Within PBEsol, SrPbSiGeO$_{6}$ (Pmmm, No. 47) ((001) in-plane biaxial strain of +3%, no out-of-plane cell relaxation) is found to have an energy relative to the unstrained structure of 26.65 meV atom⁻¹ and a mean in-plane stress σ$_{∥}$ (positive = tensile) of 12.67 GPa.

Within PBE, TiO$_{2}$ (Fd-3m, No. 227) (-2.4% strain along [001], no Poisson relaxation) is found to have an energy relative to the unstrained structure of 5.200 meV atom⁻¹ and a tension-positive uniaxial stress of -2.595 GPa.